- monoclinic Au2Sc2SnS4 [Cm]: r²SCAN+rVV10 density 6.52 g/cm³, energy above competing phases 48 meV/atom, cohesive energy 4.83 eV/atom, states at Fermi level 0.08 per eV per atom
- triclinic FeSnSe2O6 [P-1]: r²SCAN+U+rVV10 density 5.05 g/cm³, energy above competing phases 84 meV/atom
- trigonal Ca2Os2O7 [P3_121]: r²SCAN density 7.06 g/cm³, energy above competing phases 5 meV/atom, cohesive energy 5.68 eV/atom
- Al3BC3 [P63/mmc]: r²SCAN density 2.67 g/cm³, energy above competing phases 6 meV/atom, cohesive energy 5.90 eV/atom; vs lab value: Al3BC3 (phase not stated): density 2.58 g/cm³ (ceramic)
- orthorhombic HfAl4GeSb [Amm2]: r²SCAN density 5.63 g/cm³, energy above competing phases 221 meV/atom, cohesive energy 3.99 eV/atom, states at Fermi level 0.30 per eV per atom
- triclinic Sc4Ge4NO2F27 [P1]: r²SCAN+rVV10 density 3.07 g/cm³, cohesive energy 4.86 eV/atom
- triclinic LaCu3AlReTc2O12 [P-1]: r²SCAN+U density 7.37 g/cm³, energy above competing phases 76 meV/atom, states at Fermi level 0.05 per eV per atom
- tetragonal Ca3Sc [P4/nmm]: r²SCAN density 1.80 g/cm³, energy above competing phases 44 meV/atom, cohesive energy 2.53 eV/atom, states at Fermi level 1.33 per eV per atom
- Fe2MoO6 [R3m]: r²SCAN density 4.14 g/cm³, energy above competing phases 99 meV/atom, cohesive energy 5.32 eV/atom
- orthorhombic NbMn3Al8 [Pmmm]: r²SCAN density 4.49 g/cm³, energy above competing phases 131 meV/atom, cohesive energy 3.96 eV/atom, states at Fermi level 0.49 per eV per atom
- tetragonal Ni2Pd4Ag [I4/mmm]: r²SCAN density 10.94 g/cm³, energy above competing phases 21 meV/atom, cohesive energy 4.10 eV/atom, states at Fermi level 0.88 per eV per atom
- Sc3Ge2 [P63/mmc]: r²SCAN density 4.68 g/cm³, energy above competing phases 36 meV/atom, cohesive energy 4.86 eV/atom, states at Fermi level 0.50 per eV per atom
- orthorhombic BaIn2ZrSe6 [Pnma]: r²SCAN density 5.59 g/cm³, energy above competing phases 83 meV/atom, cohesive energy 4.05 eV/atom
- monoclinic Nb2FeCo [Cm]: r²SCAN density 8.61 g/cm³, energy above competing phases 56 meV/atom, cohesive energy 5.62 eV/atom, states at Fermi level 0.84 per eV per atom
- orthorhombic Ca2WAl [Pmma]: r²SCAN density 4.12 g/cm³, energy above competing phases 64 meV/atom, cohesive energy 4.03 eV/atom, states at Fermi level 0.55 per eV per atom
- hexagonal KNaTiF6 [P6_3mc]: r²SCAN density 2.41 g/cm³, energy above competing phases 56 meV/atom, cohesive energy 4.76 eV/atom
- monoclinic Fe3TaSe5 [P2_1/m]: r²SCAN+rVV10 density 6.44 g/cm³, energy above competing phases 24 meV/atom, cohesive energy 4.61 eV/atom, states at Fermi level 0.19 per eV per atom
- Mo5Mn6Si8 [Pnma]: r²SCAN density 6.94 g/cm³, energy above competing phases 6 meV/atom, cohesive energy 4.87 eV/atom, states at Fermi level 0.57 per eV per atom
- trigonal GaHfN2 [P3m1]: r²SCAN density 9.53 g/cm³, energy above competing phases 146 meV/atom, cohesive energy 5.86 eV/atom, states at Fermi level 0.22 per eV per atom
- rhombohedral NiGe4 [R-3m]: r²SCAN density 6.18 g/cm³, energy above competing phases 51 meV/atom, cohesive energy 4.09 eV/atom, states at Fermi level 0.19 per eV per atom
- monoclinic CaGeTe2 [Pm]: r²SCAN+rVV10 density 5.01 g/cm³, energy above competing phases 47 meV/atom, cohesive energy 3.77 eV/atom
- triclinic Ni2TeS2 [P-1]: r²SCAN+rVV10 density 5.73 g/cm³, energy above competing phases 45 meV/atom, cohesive energy 4.08 eV/atom, states at Fermi level 0.43 per eV per atom
- hexagonal SrGa2Sb2 [P6_3/mmc]: r²SCAN+rVV10 density 5.37 g/cm³, energy above competing phases 14 meV/atom, cohesive energy 3.30 eV/atom, states at Fermi level 0.01 per eV per atom
- rhombohedral BiSb [R-3m]: r²SCAN+D4 density 7.92 g/cm³, energy above competing phases 40 meV/atom, states at Fermi level 0.15 per eV per atom; vs lab value: density 8.392 g/cm³ (284.15 K, specific gravity of Bi-Sb alloy)
- LaHf3As4 [P-3m1]: r²SCAN+rVV10 density 9.30 g/cm³, energy above competing phases 84 meV/atom, cohesive energy 5.82 eV/atom, states at Fermi level 0.32 per eV per atom
- monoclinic YMnBO5 [C2/c]: r²SCAN+U density 5.02 g/cm³, energy above competing phases 60 meV/atom
- monoclinic Y2CoVN4 [P2_1/c]: r²SCAN density 5.95 g/cm³, energy above competing phases 23 meV/atom, cohesive energy 5.90 eV/atom, states at Fermi level 0.09 per eV per atom
- cubic BaCu8Te6S [Pm-3]: r²SCAN density 6.91 g/cm³, cohesive energy 3.41 eV/atom, states at Fermi level 0.241 per eV per atom
- tetragonal NbBi4 [P4/mcc]: r²SCAN+rVV10 density 10.33 g/cm³, cohesive energy 3.40 eV/atom, states at Fermi level 0.446 per eV per atom
- orthorhombic La3Ga2P [Cmmm]: r²SCAN density 5.65 g/cm³, energy above competing phases 40 meV/atom, cohesive energy 4.50 eV/atom, states at Fermi level 0.70 per eV per atom
- hexagonal Ba2MgMn3N4 [P-6m2]: r²SCAN density 5.73 g/cm³, cohesive energy 3.96 eV/atom, states at Fermi level 0.269 per eV per atom
- monoclinic ZrGe2N4 [P2_1/m]: r²SCAN density 5.02 g/cm³, energy above competing phases 126 meV/atom, cohesive energy 5.24 eV/atom